Simulation summary

[HISS] interstitial O near the a-HfO2/a-InGa3Zn2O8 interface, 5.9 Å into the amorphous InGa3Zn2O8 from interface 1, bonded to 1 Ga + 1 O + 1 Zn at charge 0, bonded to 3 Ga at charge -2 (remark: one site in one model; a metastable level in HSE06; the glass itself may hold the carrier; the defect moves or rebonds away from this site; its depth differs with its charge; the same calculation in HSE06 missed its lab check): trap energy ET − EV for the 0/-1 transition, with respect to the a-InGa3Zn2O8 valence band = 3.01 eV
[TASK] interstitial O near the a-Al2O3/a-InGa3Zn2O8 interface, 1.9 Å into the amorphous InGa3Zn2O8 from interface 1, bonded to 2 Ga + 1 Zn at charge +1, bonded to 1 Ga + 1 In + 1 Zn at charge -2 (remark: one site in one model; a metastable level in HSE06; the defect moves or rebonds away from this site; its depth differs with its charge; the same calculation in HSE06 missed its lab check): trap energy ET − EV for the 0/-1 transition, with respect to the a-InGa3Zn2O8 valence band = 1.53 eV